LaNiAl3 (Pnma) was studied in DFT-r2SCAN, where its elastic constant (C44) equals 78.7 GPa, its elastic constant (C55) equals 52.4 GPa and its elastic constant (C66) equals 42.0 GPa.

Within r²SCAN+rVV10 shifted to the HSE06 gap, C7H6N4Zn (C2/c, No. 15) is found to have a refractive index at long wavelengths of 1.67, an electronic permittivity of 2.78, a refractive index at 589 nm of 1.70, a birefringence at long wavelengths of 0.174, a birefringence at 589 nm of 0.190 and a Abbe number of 32.

Within DFT-r2SCAN, intermetallic Sr2Rh4InSn3 (P-4m2, No. 115) is found to have a bulk modulus of 98 GPa.

Within r²SCAN shifted to the HSE06 gap, Mg3PoO6 (R-3, No. 148) is found to have a refractive index at 589 nm (across c) of 2.00 and a refractive index at 589 nm (along c) of 1.98.

Mn6(PO4)4·H2O (Cc, No. 9) was studied in r²SCAN+U, where its mean Bader charge (Mn) equals 1.60 e, its mean Bader charge (H) equals 0.62 e, its mean Bader charge (P) equals 3.87 e and its mean Bader charge (O) equals -1.55 e.

Within DFT-r2SCAN, Sc8CO3N4 (R-3m, No. 166) is found to have a bulk modulus of 199 GPa.

Within r²SCAN+rVV10, C24H30B2N2O2 (P-1) is found to have a formation energy of -0.18 eV per atom.

Pu(PO4)F (Pnma, No. 62) was studied in DFT-r2SCAN, where its magnetisation equals 0.49 T.